Simulation summary

orthorhombic Au4SnSiSb2 in #74
functional: r2SCAN
bulk modulus B: 95 GPa

monoclinic SrCaSCl2 in #10
functional: vdW-DF-C09
bulk modulus B: 29 GPa

rhombohedral Rh4Co in #166
functional: PBEsol
bulk modulus B: 278 GPa

Ba3Cd4Au4 in Immm
functional: SevenNet-0 (machine-learned potential)
bulk modulus B: 40 GPa

rhombohedral HfTi6Sn4 in #166
functional: PET-OMat-S (machine-learned potential)
bulk modulus B: 108 GPa

monoclinic CdHg2S3 in #9
functional: PET-MAD-S 1.6+D3(BJ) (machine-learned potential)
bulk modulus B: 58 GPa

orthorhombic FeRu3CoNi2 in #38
functional: PET-OMat-S (machine-learned potential)
bulk modulus B: 186 GPa

orthorhombic ZrRh in #63
functional: PET-OMAD-S (machine-learned potential)
bulk modulus B: 165 GPa